Calculated properties

Crystal & System & Theory & Remark & Surface segregation energy from a substitutional site in bulk Mo, solute at its most stable site on either fracture surface (negative if bound) [eV] \\
\hline
Ti at the bcc Mo Σ9 (114)[1-10] symmetric tilt GB & one solute atom per 0.84 nm² & r²SCAN & not checked against measurements & -0.14 \\